{"compound": "LiCr4Se5 (112) surface", "space_group": "I4/m", "method": "r2SCAN+rVV10", "E_vac − EF [eV]": 4.61}
{"compound": "Ba3WInP4", "space_group": "P21/m", "method": "DFT-r2SCAN", "ρ_calc [g/cm^3]": 5.40, "ΔE vs. competing phases [meV/atom]": 95, "cohesion energy [eV/atom]": 4.23, "electronic density of states at the Fermi level N(EF) [per eV per atom]": 0.35}